compound & space group & method & calculated band gap [eV] \\
\hline
Na2W2O7 & P21/c & DFT-HSE06 & 3.65 \\
SrCuBeGaSe4 & P31 & DFT-HSE06 & 2.70 \\